Cu5NiSn2 (Pmm2, #25) by PET-OMat-S (machine-learned potential) -> formation energy -0.03 eV per atom
BiSbTe3, freestanding sheet by PBE -> ionization energy 5.20 eV
L12 PtAu3 (Pm-3m), -1% uniaxial strain along [111] by r2SCAN -> energy relative to the unstrained cell 0.554 meV/atom, uniaxial stress, positive in tension -0.931 GPa
CrFeO3 (R-3, #148) by PBE+U -> volume 10.4 Å³ per atom
dhcp aluminum, P = 3 GPa by LDA -> density of states within about 0.2 eV of the Fermi level 0.391 states/eV per atom, mean Fermi velocity 12.92 10⁵ m/s
SnSeTe (P3m1, #156) by LDA (remark: doubtful: it includes the strain energy of another functional's geometry) -> formation energy -0.10 eV per atom
Mg3ZnO4 (Pmmm, #47) by PBE -> lowest optical phonon at the zone centre (negative if imaginary) 144.7 cm⁻¹, mean electronic relative permittivity 3.643
GaAlN2 (P3m1, #156) by r²SCAN+D4 -> calculated band gap 3.38 eV
NaCaBO3 (C2/c, #15) by r2SCAN -> volume 12.2 Å³ per atom
Al3PSb2 (I4/mmm, #139) by LDA -> density of states within about 0.2 eV of the Fermi level 0.462 states/eV per atom
Y3Sc2AlN6 (P3m1, #156) by PET-OMat-S (machine-learned potential) -> formation energy -1.64 eV per atom
Cd4Se3Te (Cm) by SCAN -> hole mass (harmonic mean over directions) 0.208 m_e
Ge3S2Se (P-3m1, #164) by PBE -> lowest optical phonon at the zone centre (negative if imaginary) -118.3 cm⁻¹
Sr3HfTi2O9 (P4/mmm), +2% biaxial strain in the (001) plane by SevenNet-l3i5 (machine-learned potential) -> energy relative to the unstrained cell 11.08 meV/atom, mean in-plane stress, positive in tension 6.607 GPa
Ti8CN3 (C222, #21), +3% equibiaxial strain in (001), other strain components zero by PBEsol -> mean distance to the nearest neighbour 2.071 Å, shortest distance from C to its first shell of neighbours 2.087 Å, longest distance from C to its first shell of neighbours 2.113 Å
aluminum phosphate (I-4, #82) by GLLB-SC -> electron effective mass 0.61 electron masses
MgZnBr4, freestanding sheet by LDA -> electron affinity 3.75 eV
wurtzite ZnSe (P63mc), -0.75% biaxial strain in the (0001) plane by PBEsol (remark: doubtful) -> mean electronic relative permittivity 7.229, long-wavelength refractive index (mean over directions) 2.689; vs measured: unstrained ZnSe (F-43m): refractive index 2.4 (infrared); unstrained ZnSe (cubic, F-43m): electronic permittivity 5.9
Cr3SnO8 (C2/m, #12), P = 6 GPa by PBEsol -> magnetic moment 0.50 μB per atom
GeHfCSn (P3m1) by PET-OMAD-S (machine-learned potential) -> bulk modulus 99 GPa
BiSbSe3 (R3m), -1.5% uniaxial strain along [11-20] by MACE-MPA-0+D3(BJ) (machine-learned potential) -> volume 27.2 Å³ per atom
magnesium oxide (Pm-3n, #223) by PBE0 -> calculated band gap 5.16 eV; vs measured: MgO (rock-salt, Fm-3m): band gap 8.0 eV (approximate value)
TaAl5 (P6322, #182) by LAK -> volume 16.1 Å³ per atom
TaWS4, freestanding sheet by r2SCAN -> lowest optical phonon at the zone centre (negative if imaginary) 117.3 cm⁻¹
TiSiO4 (Cmmm) by HSE03 -> calculated smallest direct gap 2.310 eV
vacancy-ordered double perovskite Rb2SnBr6 (Fm-3m) by PBEsol (remark: without LO-TO splitting) -> highest zone-center phonon 211 cm⁻¹
HfZrTi2Mo2N6 (Pm, #6), (001) biaxial strain, ε = +2% by PET-OMAD-S (machine-learned potential) -> energy relative to the unstrained cell 9.029 meV/atom, mean in-plane stress, positive in tension 6.899 GPa
cesium arsenide (Fm-3m, #225) by LDA -> formation energy -0.36 eV per atom
Sn2Ge2SSe3 (Pm, #6) by GLLB-SC -> calculated smallest direct gap 1.439 eV
In4C3N (Pm-3m, #221) by PET-OMat-S (machine-learned potential) (remark: without LO-TO splitting) -> highest zone-center phonon 465 cm⁻¹
SiGe5P8 (Pm, #6) by PBE -> mean distance from the P site to its 3 nearest neighbours 2.355 Å
InAlN2 (P3m1) by vdW-DF-C09 -> calculated band gap 0.93 eV; vs measured: Al0.5In0.5N (alloy, wurtzite, P63mc): optical gap 2.56 eV (film, sputtered on sapphire, degenerate n-type 10^20-10^21 cm-3, Burstein-Moss shifted)